Calculated properties

Compound	Symmetry	System	Method	Remark	Result
InGaZnO4	P2/m	F on O's site next to interstitial F, Ga and Zn ordered in rows, charge +2, spin 1, on the O site with 2 Ga and 2 Zn at a mean 1.99 Å, about C1 symmetry	HSE06	the defect's images may have set the spin's place	net spin on all the F atoms 0.02 electrons; net spin on all the Ga atoms -0.03 electrons; net spin on all the In atoms -0.01 electrons; net spin on all the O atoms 2.01 electrons; net spin on all the Zn atoms 0.01 electrons
wurtzite gallium nitride	-	F replacing N paired with a Ga monovacancy, spin-3/2 center with charge +2, near-Cs symmetry	PBEsol on HSE06 geometries	a state with opposed spins is lower; the ground state is unsure	net spin on all the F atoms 0.01 electrons; net spin on all the Ga atoms 0.02 electrons; net spin on all the N atoms 2.98 electrons
c-indium oxide	-	interstitial F paired with interstitial F, charge state -1, total spin 1/2, approximate point group C1	PBEsol on HSE06 geometries	-	net spin on all the F atoms 0.08 electrons; net spin on all the In atoms -0.01 electrons; net spin on all the O atoms 0.93 electrons
quartz (silica)	P3$_{2}$21	interstitial F paired with interstitial F, charge state -1, total spin 1/2, approximate point group C1	PBEsol on HSE06 geometries	this charge is never the stable one; HSE06, which gave the structure, may spread the hole too far	net spin on all the F atoms 0.03 electrons; net spin on all the O atoms 0.96 electrons; net spin on all the Si atoms 0.00 electrons